With PBEsol, we obtain for a film with its surfaces parallel to the (100) planes of CaAl<sub>2</sub>Te<sub>4</sub> (slab thickness of about 12 Å, surface indexed in the ordered cell) a cell parameter a of 6.656 Å, a cell length b of 7.968 Å, a mean nearest-neighbor separation of 2.722 Å and a distance between the outermost atomic planes of 10.99 Å. With r2SCAN+D3(BJ)-ATM, we obtain for YAgAl (P-6m2, No. 187) a formation enthalpy of -0.5 eV atom⁻¹.